{"compound": "RuPtCuAl", "space_group": "F-43m", "method": "HSE06", "remark": "doubtful", "cell volume per atom [Å3/atom]": 14}
{"compound": "Ag₈Ge", "space_group": "I4/mmm, tetragonal", "method": "r²SCAN", "cell volume per atom [Å3/atom]": 17}
{"compound": "CuSnNS", "space_group": "R3̄m, rhombohedral", "method": "PBEsol", "cell volume per atom [Å3/atom]": 15}
{"compound": "HgSc₄P₄Te", "space_group": "R3m, rhombohedral", "method": "MS0", "cell volume per atom [Å3/atom]": 21}